formula, space group, system, method, acceptor ionization energy (0/−) [eV], (0/−) acceptor level below the conduction band [eV]
tin sesquioxide, "R-3, rhombohedral", substitutional N impurity at the O site (N_O), r2SCAN+rVV10 with HSE06 band edges, 0.92, 2.29